Simulation summary

Cd2SSe (P3m1), +1% uniaxial strain along [0001] by PBE => length of lattice vector a 4.278 angstrom, c-axis lattice parameter 7.076 angstrom, ρ 4.973 g cm⁻³, mean distance to the closest neighbouring atom 2.605 angstrom, shortest Se nearest-neighbour distance 2.661 angstrom, d_max from Se to its first coordination shell 2.698 angstrom
ScAl₃O₆ (Cm), +0.5% biaxial strain parallel to (100) by PBE => length of lattice vector a 10.89 angstrom, cell parameter along the b axis 2.974 angstrom, c-axis lattice parameter 6.417 angstrom, ρ 3.688 g cm⁻³, mean distance to the closest neighbouring atom 1.879 angstrom, shortest Al nearest-neighbour distance 1.769 angstrom
Ir3Al (Pm-3m) by MACE-MPA-0 (machine-learned potential) => lowest zone-center optical phonon frequency (negative if imaginary) 65.07 cm⁻¹
RhPtPb₄ (Cmme), under uniaxial strain of +2% in the [100] direction, other dimensions fixed by PBE (remark: doubtful) => average DOS within approximately ±0.4 eV of the Fermi level 0.540 states/eV per atom